First-principles data

1. La2MgIr4P3 [P-4m2, No. 115]: r2SCAN meta-GGA average QTAIM atomic volume of La 19.1 Å^3, average QTAIM atomic volume of Mg 5.4 Å^3, average QTAIM atomic volume of Ir 20.9 Å^3, average QTAIM atomic volume of P 15.9 Å^3